Simulation summary

compound, case, theory, remark, log10 of the uptake rate on W(110) over that on SiO2 (150 °C), log10 of the uptake rate on W(110) over that on SiO2 (250 °C), log10 of the uptake rate on W(110) over that on SiO2 (350 °C)
bare W(110) surface relative to amorphous SiO2 with 4.1 OH nm⁻², "initial uptake of HfI4 after the inhibitor bis(dimethylamino)dimethylsilane (100 Pa; a layer with a one-molecule gap in each cell wherever it stays), precursor pressure of 10 Pa", transition-state theory on r2SCAN+rVV10 (no better than guessing on published processes), "this method missed its lab check on sticking probabilities; first steps on ideal surfaces, not a film's selectivity; one patch of a glass that a learned potential made; the reference surface relaxed to a lower form; the slab has a lower form; this approach missed its lab check on selectivity; uptake on SiO2 may be too high; uptake on W(110) may be too high", 2.1, 2.8, 3.1